Computed values

aqueous [VOF(OH)2(H2O)]⁻ ion, distorted trigonal bipyramidal, doublet | B3LYP-D4/C-PCM with no outer waters | highest harmonic wavenumber: 3816 cm-1